Q: What does transition-state theory on rev-vdW-DF2//r2SCAN+rVV10 give for MoCl5 adsorbed on a full inhibitor layer of isopropanol (bound by iPrOH → C3H7O* + ½ H2; 4.0 per nm²), less one molecule per cell, on pristine W(110) (1.48 nm² cell, gas at 10 Pa) (remark: not checked against measurements; its electronic state is in doubt; with estimated vibrations)?
A: The common logarithm of the fraction of sites occupied by the intact molecule at equilibrium at 400 °C, disregarding reactions is 0.0.

Q: What does transition-state theory on ωB97M-V//r2SCAN+rVV10 give for bis(ethylcyclopentadienyl)ruthenium adsorbed on a full inhibitor layer of methanesulfonic acid (bound by MeSO3H + NH2* → CH3SO3* + NH3; 3.4 per nm²), less one molecule per cell, on NH2/NH-terminated amorphous Si3N4 (4.3 NH2/nm², 4.3 NH/nm²) (1.16 nm² cell, gas at 10 Pa) (remark: not checked against measurements; one patch of a glass that a learned potential made; the slab has a lower form; with estimated vibrations)?
A: The common logarithm of the fraction of sites occupied by the intact molecule at equilibrium at 250 °C, disregarding reactions is -5.3.

Task: estimate the transition-state theory on rev-vdW-DF2//r2SCAN+rVV10 result for (ethylcyclopentadienyl)(pyrrolyl)ruthenium adsorbed on methylated a-SiO2 slab modeling SiOCH, bearing 2.8 Si-CH3 groups and 1.4 OH groups per nm² (1.45 nm² cell, gas at 10 Pa) (remark: not checked against measurements; one patch of a glass that a learned potential made; the slab may have a lower form).
Answer: common logarithm of the fraction of sites occupied by the intact molecule at equilibrium at 250 °C, disregarding reactions -5.4

Task: estimate the transition-state theory on r2SCAN+rVV10 result for (1-ethyl-1,4-cyclohexadiene)(ethylbenzene)ruthenium adsorbed on a full inhibitor layer of butylphosphonic acid (bound by BuPO3H2 → PC4H10O3* + ½ H2; 5.6 per nm²), less one molecule per cell, on pristine TiN(100) (1.78 nm² cell, gas at 10 Pa) (remark: not checked against measurements; its electronic state is in doubt; with estimated vibrations).
Answer: common logarithm of the fraction of sites occupied by the intact molecule at equilibrium at 250 °C, disregarding reactions -10.2

Q: What does transition-state theory on optB88-vdW//r2SCAN+rVV10 give for NH3 adsorbed on a full inhibitor layer of acetic acid (bound by AcOH → C2H3O2* + ½ H2; 6.7 per nm²) on pristine Cu(111) (1.48 nm² cell, gas at 10 Pa) (remark: r2SCAN+rVV10 missed its lab check on layers' densities and losses; includes a rearrangement of the surface)?
A: The common logarithm of the fraction of sites occupied by the intact molecule at equilibrium at 250 °C, disregarding reactions is -10.3.

Task: estimate the transition-state theory on HSE06-D3(BJ)//r2SCAN+rVV10 result for H2 adsorbed on amorphous HfO2 with 6.7 OH per nm², carrying the product of O-H* + RuO4 → O-RuO3(OH)* (1.19 nm² cell, gas at 10 Pa) (remark: not checked against measurements; one patch of a glass that a learned potential made).
Answer: common logarithm of the fraction of sites occupied by the intact molecule at equilibrium at 250 °C, disregarding reactions -6.9

Q: What does transition-state theory on optB88-vdW//r2SCAN+rVV10 give for (cyclopentadienyl)tris(dimethylamido)hafnium adsorbed on a full inhibitor layer of acetylacetone (enol) (bound by Hacac → C5H7O2* + ½ H2; 2.5 per nm²) on pristine Ru(0001) (1.57 nm² cell, gas at 10 Pa) (remark: not checked against measurements; with estimated vibrations)?
A: The common logarithm of the fraction of sites occupied by the intact molecule at equilibrium at 250 °C, disregarding reactions is -4.5.

Q: What does transition-state theory on r2SCAN+rVV10 give for tricarbonyl(cycloheptatriene)molybdenum adsorbed on a full inhibitor layer of acetylacetone (enol) (bound by Hacac + OH* → C5H7O2* + H2O; 3.6 per nm²), less one molecule per cell, on amorphous Al2O3 with 7.2 OH/nm² (1.11 nm² cell, gas at 10 Pa) (remark: not checked against measurements; one patch of a glass that a learned potential made; the slab has a lower form; with estimated vibrations)?
A: The common logarithm of the fraction of sites occupied by the intact molecule at equilibrium at 250 °C, disregarding reactions is -7.9.

Q: What does transition-state theory on r2SCAN+rVV10 give for butanal adsorbed on Cu2O(100) with a bridging OH density of 5.6 nm⁻², as a model of the native oxide on Cu (1.43 nm² cell, gas at 10 Pa) (remark: not checked against measurements)?
A: The common logarithm of the fraction of sites occupied by the intact molecule at equilibrium at 250 °C, disregarding reactions is -6.2.

Task: estimate the transition-state theory on optB88-vdW//r2SCAN+rVV10 result for bis(diethylamino)silane adsorbed on pristine Mo(110) (1.12 nm² cell, gas at 10 Pa) (remark: not checked against measurements; crowded by its periodic images).
Answer: common logarithm of the fraction of sites occupied by the intact molecule at equilibrium at 250 °C, disregarding reactions 0.0

Task: estimate the transition-state theory on rev-vdW-DF2//r2SCAN+rVV10 result for tricarbonyl(trimethylenemethane)ruthenium adsorbed on a full inhibitor layer of 3-hexyne (bound by hexyne + H* → C6H11*; 3.0 per nm²) on hydroxylated m-ZrO2(-111) surface (4.5 bridging OH/nm²) (1.33 nm² cell, gas at 10 Pa) (remark: not checked against measurements; with estimated vibrations).
Answer: common logarithm of the fraction of sites occupied by the intact molecule at equilibrium at 250 °C, disregarding reactions -10.9

Task: estimate the transition-state theory on HSE06-D3(BJ)//r2SCAN+rVV10 result for tris(acetylacetonato)ruthenium adsorbed on amorphous TiO2 with 4.1 OH/nm² (1.46 nm² cell, gas at 10 Pa) (remark: not checked against measurements; a lower, reacted state exists; one patch of a glass that a learned potential made).
Answer: common logarithm of the fraction of sites occupied by the intact molecule at equilibrium at 250 °C, disregarding reactions -1.1